DFT results

When K4Cu2AsSb [#38] (-3% uniaxial strain along [100]) is calculated with HSE06, the calculated smallest direct gap is 2.007 eV and the directional harmonic mean hole mass ⟨1/m_h*⟩⁻¹ is 1.466 m0.

When Fe3Pd2Ni [#74] (+0.8% biaxial strain in the (001) plane) is calculated with PBEsol, the volume per atom is 12.5 Å³ per atom.